compound	symmetry	method	result
BiLi2Se2Br	P-3m1, No. 164	PBEsol, at 300 K with vibrations	volume at 300 K with vibrations by PBEsol 23.34 Å³ per atom
Ti2B2N	R-3m	r²SCAN	highest vibration at Γ, without the longitudinal shift 937 cm⁻¹; lowest optical vibration 246 cm⁻¹; root-mean-square frequency of the vibrations 510 cm⁻¹